Formula  Case  Method  Remark  Result
a-SiO2 (4.1 OH/nm²)  reaction O-[C4H12NSi]* + MoOCl4 → O-MoCl4(O[C4H12NSi])* at a full inhibitor layer of bis(dimethylamino)dimethylsilane (bound by SiMe2(NMe2)2 + H* → SiC4H12N* + C2H7N; 2.1 per nm²), less one molecule per cell,, 1.45 nm² supercell  rev-vdW-DF2//r²SCAN+rVV10  not checked against measurements; one patch of a glass that a learned potential made; the adsorbed precursor is ionized, so this holds only at about one per cell; the reference layer relaxed to a lower form; the slab has a lower form  activation energy from the adsorbed state 2.23 eV
β-phase Si3N4(0001) covered by 6.0 OH and 6.0 NH per nm²  reaction OH* + EtOH → OEt* + H2O (EtOH = ethanol), 1.50 nm² supercell  optB88-vdW//r²SCAN+rVV10  r2SCAN+rVV10 missed its lab check on barriers; the slab has a lower form  activation energy from the adsorbed state 2.17 eV; E_TS − E(separated reactants) 1.34 eV
dimerized Si(100)-(2×1) surface saturated with one H atom per dimer atom  reaction Si-H* + MoO2Cl2 → Si-Cl* + MoHO2Cl, 1.18 nm² supercell  r²SCAN+rVV10  this method missed its lab check on barriers; a lower, reacted state exists  activation energy from the adsorbed state 1.01 eV
Al-adatom-stabilized clean AlN(0001)-(2×2) surface  reaction GeH4(g) → GeH3* + H* (dissociative adsorption; GeH3 goes to the Al rest atom and H to the Al adatom) at an adatom and the nearest rest atom (bare Al and bare Al), 1.00 nm² surface cell  HSE06-D3(BJ)//r²SCAN+rVV10  r2SCAN+rVV10 missed its lab check on barriers; one fragment hasn't reached its own site  activation barrier relative to the adsorbed state 0.22 eV; saddle-point energy relative to the separated reactants -0.50 eV; ΔE‡_overall, largest rise from any state to a subsequent one 0.22 eV
Si(001) 2×1 surface without co-adsorbates  reaction Cl* + H* → HCl(g) (recombinative desorption) at neighbouring atoms of two dimers in one row (Ge-Cl and Ge-H), 2.36 nm² surface cell  RPBE//r²SCAN+rVV10  r2SCAN+rVV10 missed its lab check on barriers; a state with two lone dangling bonds may have a lower, spin-polarized form  ΔE‡ 1.06 eV; reverse reaction barrier relative to the adsorbed product state 0.03 eV; energetic span of the reaction path, desorption included (largest rise from any state to a later one) 1.06 eV
a-HfO2 with 6.7 OH/nm²  reaction O-H* + HfCl4 → O-HfCl3* + HCl (first ligand exchange), 1.19 nm² surface cell  ωB97M-V//r²SCAN+rVV10  r2SCAN+rVV10 missed its lab check on barriers; one patch of a glass that a learned potential made  activation barrier relative to the adsorbed state 1.32 eV; saddle-point energy relative to the separated reactants -1.69 eV; reverse reaction barrier relative to the adsorbed product state 0.22 eV; energetic span of the reaction path, desorption included (largest rise from any state to a later one) 1.36 eV
a-Al2O3 (7.2 OH/nm²)  reaction [C5H7O2]* + Ru(EtCp)2 → EtCp* + [C5H7O2]Ru(EtCp)* (Ru(EtCp)2 = bis(ethylcyclopentadienyl)ruthenium) at a full inhibitor layer of acetylacetone (enol) (bound by Hacac + OH* → C5H7O2* + H2O; 3.6 per nm²), 1.11 nm² supercell  optB88-vdW//r²SCAN+rVV10  not checked against measurements; a surface atom is drawn up, over an unknown barrier; crowded by its periodic images; from a constrained structure, not a true saddle; one patch of a glass that a learned potential made; the slab has a lower form  activation energy from the adsorbed state 4.04 eV
Cu(100) with 1.0 Br per nm² on its terrace  etch step *Cu + *Br → CuBr(g) (the Cu is an adatom, and takes Br from the terrace), 1.01 nm² cell  rev-vdW-DF2//r²SCAN+rVV10  not checked against measurements  kinetic barrier 0.15 eV; activation energy of the reverse reaction, measured from the adsorbed products 0.03 eV; effective barrier including desorption, defined as the largest rise from any state to a later state 2.87 eV
clean (110) surface of tungsten  reaction [C7H18NSi]* + Hf(NMe2)4 → NMe2* + [C7H18NSi]Hf(NMe2)3* (Hf(NMe2)4 = tetrakis(dimethylamido)hafnium) at a full inhibitor layer of (diethylamino)trimethylsilane (bound by SiMe3(NEt2) → SiC7H18N* + ½ H2; 2.0 per nm²), 1.48 nm² supercell  rev-vdW-DF2//r²SCAN+rVV10  not checked against measurements; an unconfirmed saddle; its electronic state is in doubt  activation energy from the adsorbed state 2.52 eV